DFT results

We ran hybrid DFT (HSE06) on lanthanum cobaltate (P-1) and found that its largest atomic moment is 3.02 μB, its magnetisation is 0.41 T and its lead of parallel spins over the best other order is 21 meV per magnetic atom. Experimentally, LaCoO3 (phase not stated) has a saturation moment per atom of 0.12 μB (10 K, tensile-strained epitaxial film on LSAT(110), magnetization curve).